The Be_Ga–V_As center in ZB AsGa (spin magnetic moments of 0 and 1 μB in charge states 0 and -1, respectively, metastable in charge state 0) was studied in DD-r2SCAN (remark: one charge is never the lowest (negative U); such values missed their lab check), where its vertical electron photoionization energy of the defect in charge state -1 equals 0.68 eV and its vertical photoluminescence energy for hole capture at charge -1 equals 0.67 eV.
Pd_Zn in wurtzite OZn (+1 charge state with 3 unpaired e⁻) was studied in PBEsol, where its smallest eigenvalue of the on-site force-constant matrix of Pd equals 9.5 eV/Å², its Pd self-force constant in the principal direction of intermediate stiffness equals 10.4 eV/Å² and its on-site spring constant k_max of palladium in the direction of greatest stiffness equals 10.4 eV/Å².
Within PBE0-D3(BJ)/SMD//B3LYP-D4 with no outer waters, the aqueous equilibrium [Zr(OH)2(H2O)6]²⁺ + C3H6O3 ⇌ [Zr(C3H4O3)(H2O)6]²⁺ + 2 H2O (ligand, in any protonation state: L-lactate) (remark: not checked against measurements, and ωB97M-V/SMD's mean absolute error on binding constants is 9.3 log units) is found to have a base-10 logarithm of the equilibrium constant at 25 °C of 6.5.
Within r2SCAN molecular dynamics, one impact of a neutral 50 eV Ar atom on single-layer WSe2 nanosheet (at normal incidence onto a 0 K slab, trajectory passing 1.12 Å from Se at the top and 1.16 Å from W 1.7 Å lower, depths measured from the host's highest atom, positive downward, negative above) (remark: one trajectory, not a mean) is found to have a potential energy change at 344.2 fs of 29.87 eV and a potential energy change at 512.2 fs of 28.34 eV.
the conversion of adsorbed CH3CH(CH3)OH to adsorbed CH3CH(CH2)OH plus adsorbed hydrogen on Ru(0001) covered beforehand by 1.3 DMPD per nm² (1.59 nm² cell, dmpd: 2,4-dimethylpentadienyl) was studied in harmonic transition-state theory on rev-vdW-DF2 (remark: this method missed its lab check on clean surfaces' barriers; any barrier to entering the layer is left out; may be too fast, as any rise to the separated fragments isn't counted), where its log10 γ (reaction probability per gas-phase collision with the surface, no blocking by the layer, 300 °C) equals -2.8.
Within LAK on r2SCAN geometries, a Ga atom (neighbours O at 1.84, 1.86, 1.91 and 1.94 Å; nearest metal Ga at 2.81 Å; 4.01 Å from the defect) at an O vacancy with two H 3.0 Å away (charge +1; as H2; the missing O was bonded to 1 Ga and 2 Zn; the metals nearest to the vacant site are Ga at 1.8 Å, Zn at 2.6 Å, Zn at 2.8 Å, In at 3.1 Å and Ga at 3.7 Å) in amorphous InGaZnO4 of low density (4.75 g/cm³) (remark: not checked against measurements; a learned potential made the glass; the structure isn't a minimum in HSE06; the isotropic part lacks core polarization; this form is never the stable one in HSE06) is found to have an isotropic component of the ⁶⁹Ga hyperfine coupling tensor of 28.1 MHz, a smallest-magnitude ⁶⁹Ga A-tensor principal value of 26.6 MHz, an intermediate-magnitude principal value of the ⁶⁹Ga hyperfine tensor of 28.1 MHz and a ⁶⁹Ga HFC tensor principal value of greatest magnitude of 29.6 MHz.
The reaction 1/2 O2(g) → O(surface) on Ge(111) with a full H monolayer, one per outermost Ge, plus 14.4 adsorbed O per nm² (surface unit cell of 1.25 nm²) was studied in rev-vdW-DF2//r2SCAN+rVV10 (remark: r2SCAN+rVV10 missed its lab check on metals; a rebuilt layer, which a real surface needn't reach), where its average reaction energy from zero to this coverage equals -2.45 eV and its mean ΔE_rxn from 7.2 nm⁻² up to this coverage equals -2.37 eV.
Within rev-vdW-DF2, SiHI2 on the Si-terminated RhSi(011) surface (MnP type, axes b < a < c) with a precoverage of 12.6 Si per nm² (1.58 nm² surface supercell) (remark: the search may have missed a lower arrangement of the layer) is found to have a Bader net charge Q_ads of -0.15 e, an adsorption-induced work function change of 0.07 eV and a highest harmonic wavenumber of the adsorbate of 2129 cm⁻¹.
A Si atom (bonded to 4 O at 1.57 to 1.79 Å; 3.3 Å from the defect's centre; 3.6 Å into the amorphous SiO2 from the interface) at an O vacancy (charge +2; 1.3 Å into the amorphous SiO2 from the interface) in a stack of non-crystalline SiO2 on the (-201) plane of beta-phase Ga2O3 was studied in HSE06 (remark: one small model of the interface; includes a wider rearrangement of the stack; atoms move off their sites), where its net charge on Si from ground-state IAO population analysis equals 1.84 e.
Within HSE06 on r2SCAN geometries, an O atom (bonded to 1 In and 2 Ga; 3.52 Å from the defect) at interstitial H (charge -1; as a hydroxyl; nearest metals In at 2.6 Å, Ga at 2.6 Å, In at 2.6 Å, In at 2.6 Å and Ga at 2.9 Å) in In-Ga-Zn oxide (amorphous, 3:2:1 metal atomic ratio) (remark: such values missed their lab check; a learned potential made the glass; it may ionize in a larger cell; metals trap two of the electrons, and in HSE06 such forms are almost never as stable as charge +1; the sign means little, as η is near 1) is found to have a ¹⁷O quadrupolar coupling constant C_Q of 4.83 MHz.
polar orthorhombic (Pca21) Hf0.5Zr0.5O2 with uncompensated vacancies on 3.12% of the O sites ((111) film at +2% biaxial strain, one quasi-random Hf16Zr16O62 cell, uniform polarization reversal with the polar and spacer layers swapping roles) was studied in r2SCAN+rVV10 (remark: not checked against measurements; another path to the same state is lower), where its energy barrier for polarization reversal equals 90.0 meV per formula unit.
The B_Ga–Fe_Ga center in α-GaN (charge 0, C1 symmetry, local vibrational mode: the 2nd highest of 7) was studied in PBEsol at r2SCAN's lattice (remark: may lie within the host's longitudinal optical band), where its ν_harm equals 741 cm⁻¹.
Within r2SCAN, an O atom (bonded to 2 In and 2 Ga; 3.38 Å from the defect) at an O vacancy (charge +2; the missing O was bonded to 2 In and 1 Ga; nearest metals Ga at 1.7 Å, In at 2.1 Å, In at 2.3 Å, In at 3.2 Å and Ga at 3.3 Å) in In-Ga-Zn oxide (amorphous, 3:1:1 metal atomic ratio) (remark: such values missed their lab check; a learned potential made the glass) is found to have a ¹⁷O quadrupolar coupling constant C_Q of -2.48 MHz and a η_Q of 0.69.
c-[CCCHCH(O)CHCH]* + O* → c-[CCCHCCH(O)CH]* + OH* on Ir(100) was studied in rev-vdW-DF2 (remark: this method missed its lab check), where its activation energy relative to the separately adsorbed reactants equals 1.44 eV.
Within B3LYP-D4/C-PCM, the aqueous cleavage of the Ge-Ge bond of GeH(OH)2-GeH3 (a cluster model of germanium) by F⁻ with NH4⁺ (3 additional explicit water molecules, 1 M preassociated etchant, direct pathway without adduct formation) (remark: this method missed its lab check; ωB97M-V's barriers for Ge and SiGe are far above those from measured etch rates) is found to have a Gibbs free energy at 25 °C of the upper point relative to the lower point (points taken from the ωB97M-V barrier) of 130.2 kJ mol⁻¹.
Within HSE06 on r2SCAN geometries, an O atom (bonded to 3 Ga; 3.06 Å from the defect) at an O vacancy (charge +2; the missing O was bonded to 4 Ga; nearest metals Ga at 2.2 Å, Ga at 2.3 Å, Ga at 3.1 Å, Ga at 3.1 Å and Ga at 3.1 Å) in amorphous In-Ga oxide (In:Ga = 1:5) (remark: such values missed their lab check; a learned potential made the glass; includes a lasting rearrangement of the glass) is found to have a ¹⁷O quadrupolar coupling constant C_Q of 4.46 MHz.
Within HSE06 ΔSCF, a Hf atom (bonded to 6 O at 2.07 to 2.53 Å and 1 Hf at 3.24 Å; 1.7 Å from the defect's centre; 1.4 Å into the monoclinic HfO2 from the interface) at an O vacancy (charge 0; 0.7 Å into the monoclinic HfO2 from the interface) in a stack of m-HfO2(001)/a-SiO2 heterostructure (remark: atoms' shifts narrowly missed their lab check; one small model of the interface; the frozen core made Hf's shifts 21% too large in test molecules) is found to have an E_B(Hf 4f) − mean E_B(Hf 4f, interior of defect-free monoclinic HfO2) of -0.69 eV.
A Ga atom (bonded to 4 O at 1.82 to 1.87 Å) (the 2nd highest in coupling of 3 such) in In-Ga-Zn oxide (amorphous, 4:1:1 metal atomic ratio) (quenched structure 5, no defects) was studied in LAK on r2SCAN geometries (remark: such values missed their lab check; a learned potential made the glass), where its ⁷¹Ga NMR quadrupolar coupling parameter C_Q equals 6.6 MHz.
wurtzite GaN with Ca on 16.7% of the cation sites and Si on 16.7% of the cation sites ((0001) film at 0% biaxial strain, one quasi-random Ga32Ca8Si8N48 cell, uniform polarization reversal through the layered hexagonal structure) was studied in HSE06 on r2SCAN+rVV10 geometries (remark: not checked against measurements), where its energy barrier for polarization reversal equals 514.3 meV per formula unit.
A free-standing [10-10] NW (diameter 0.56 nm) of Al3Ir in P6_3/mmc (wire stoichiometry Al9Ir3, 12 atoms in the 1D unit cell, temperature 300 K, axial current flow) was studied in PBEsol on rescaled r2SCAN geometries (remark: not checked against measurements; partly reconstructed from the ideal cut), where its conductance in the ballistic limit (Fermi energy shifted by -0.2 eV) equals 0.997 G₀, its conductance in the ballistic limit (Fermi energy shifted by -0.1 eV) equals 0.933 G₀, its conductance in the ballistic limit (Fermi energy shifted by +0.1 eV) equals 0.787 G₀ and its conductance in the ballistic limit (Fermi energy shifted by +0.2 eV) equals 0.628 G₀.
An ordered monolayer of the carboxylic acid C13H26O2 (R-COOH → RCOO* + H*, R = dodecyl, H* on a surface anion) on bare hexagonal La2O3(0001) (2-molecule cell, 4.99 molecules/nm²) was studied in rev-vdW-DF2 (remark: this kind of calculation missed its lab check; such tilts were far too large; includes a rearrangement of the surface), where its tail tilt ⟨θ⟩ from the surface normal equals 41 deg.
Mg on Hf's site next to Ta on Hf's site in monoclinic HfO2 in P21/c (charge 0, spin 1/2, about C1 symmetry, nucleus: Hf with 7 O at 2.03 to 2.21 Å, 2.17 Å from the atom with the most spin) was studied in DD-PBE0 on HSE06 geometries (remark: this charge is never the stable one), where its N↑ − N↓ in the atom's Voronoi cell equals -0.012 electrons.
the reaction SiH3Cl* → SiH3* + Cl* on Si-terminated TaSi2(10-12) precovered with 9.2 Cl per nm² (1.53 nm² cell) was studied in harmonic transition-state theory on rev-vdW-DF2 (remark: this method missed its lab check on clean surfaces' barriers; the surface itself rearranges; the layer rearranges into a higher form than its reference, and a lower one may exist; an adsorbed state may be short-lived; the layer has a lower arrangement that the search missed; the barrier may be too high, as the path starts above the reactants' lowest state; counts from the reactant's rearranged layer; the top may be too high, as its layer is in a higher form than the reactant's; may include a further rebuilding of the surface; the layer is metastable), where its common logarithm of the rate constant of the back reaction in s⁻¹ per site, at 300 °C and unit coverages equals -0.4.
Within r2SCAN, Zn2SnO4 (P4122) with 12.5% of the Zn sites occupied by Ta (3.1×10²¹ cm⁻³) (ordered array of neutral impurities, 6 nearest-neighbor O, pure host's r2SCAN lattice, local symmetry 1, spin-orbit coupling neglected) (remark: not checked against measurements; its carriers are neither clearly free nor bound; the conduction band edge is ill-defined) is found to have an energy shift upon doping of the lowest majority-spin level of the split conduction band minimum of -1.063 eV, a spectral weight (lowest level of the split CB edge, majority spin) of 50 %, an energy shift upon doping of the second-lowest majority-spin level of the split conduction band minimum of 0.846 eV and a majority-spin spectral weight of the second-lowest split conduction-band-edge level of 35 %.
Within B2GP-PLYP-D3(BJ)//ωB97X-D3(BJ), the gas-phase dissociation La(iPr-fmd)3 → La(iPr-fmd)2 + iPr-fmd (iPr-fmd: N,N'-diisopropylformamidinato) (remark: not checked against measurements) is found to have a BDE at 0 K of 5.26 eV.
The B_C–Sc_Si center in 4H-CSi (minimum-energy configuration at every charge state) was studied in HSE06 (remark: not checked against measurements), where its relaxation volume of the defect with charge -1, electron chemical potential at the VBM equals 13.5 Å^3, its relaxation volume at charge -1, Fermi level at the bottom of the conduction band equals 13.1 Å^3, its rate of change of the formation energy with equibiaxial tensile strain in (001), charge -1, Fermi level at the top of the valence band equals -332 meV/%, its dE_f/dε for uniaxial stress ∥ [100] (ε > 0 in tension, q = -1, E_F = E_VBM, min. over orientations) equals -182 meV/% and its strain coefficient of the formation energy (tension positive) for uniaxial loading along [100] with free lateral relaxation, most positive over orientations, charge -1, Fermi level at E_V equals -106 meV/%.
Cl on O's site next to Y on Al's site in alpha-Al2O3 in R-3c (charge +2, spin 1/2, about C1 symmetry, nucleus: Al with 6 O at 1.84 to 1.98 Å, 1.87 Å from the atom with the most spin) was studied in PBEsol on HSE06 geometries, where its ²⁷Al nuclear quadrupole coupling constant (NQCC) equals -2.29 MHz and its N↑ − N↓ in the atom's Voronoi cell equals -0.004 electrons.
Within PBEsol on rescaled r2SCAN geometries, a free-standing 1.21 nm diameter [110] nanowire of OsAl in Pm-3m (36 atoms per repeat, as Al18Os18, 300 K, current along the wire) (remark: not checked against measurements; functionals differ widely on its moments) is found to have a conductance in the ballistic limit (Fermi energy shifted by -0.2 eV) of 6.15 G₀, a conductance in the ballistic limit (Fermi energy shifted by -0.1 eV) of 6.82 G₀, a conductance in the ballistic limit (Fermi energy shifted by +0.1 eV) of 4.76 G₀ and a conductance in the ballistic limit (Fermi energy shifted by +0.2 eV) of 4.63 G₀.
A Zn atom (bonded to 5 O at 1.98 to 2.26 Å) in amorphous Ga-Zn oxide (Ga:Zn = 1:2) (defect-free, quenched sample 4) was studied in LAK on r2SCAN geometries (remark: such values missed their lab check; a learned potential made the glass), where its C_Q (e²qQ/h) of ⁶⁷Zn equals 10.7 MHz.
Within PBEsol, P21/c Hf0.5Zr0.5O2 with 3.12% of the cations replaced by Sr, charge-balanced by O vacancies at 1.56% site concentration (polar-phase (001) in-plane lattice, ε_∥ = +2%, this phase in its lowest-energy epitaxial orientation, single quasirandom Zr16Hf15SrO63 supercell) (remark: not checked against measurements) is found to have a relative energy (polar Pca2_1 film = 0) of -71.1 meV per formula unit.
An O atom (bonded to 2 In and 1 Ga; to 3 In and 1 Ga without the defect; 3.10 Å from the defect) at interstitial H (charge -1; as H on metal; nearest metals In at 1.8 Å, In at 2.1 Å, In at 2.8 Å, Ga at 3.1 Å and In at 3.2 Å) in In-Ga-Zn oxide (amorphous, 2:1:1 metal atomic ratio) was studied in r2SCAN (remark: such values missed their lab check; a learned potential made the glass; usually not the lowest form at this charge), where its ¹⁷O quadrupolar coupling constant C_Q equals -4.27 MHz and its η_Q equals 0.86.
Within r2SCAN, Cr on Ga's site in CuAu-I ordered InGaAs2 in P-4m2 (an ordered alloy, in its lowest form at each charge) (remark: not checked against measurements) is found to have a relaxation volume of the defect with charge -1, electron chemical potential at the VBM of 1.7 Å^3, a relaxation volume at charge -1, Fermi level at the bottom of the conduction band of -13.7 Å^3, a rate of change of the formation energy with equibiaxial tensile strain in (001), charge -1, Fermi level at the top of the valence band of -48 meV/% and a sensitivity of the formation energy to tensile strain along [100] of the tetragonal unit cell with transverse directions stress-free, charge state -1, E_F = VBM of -24 meV/%.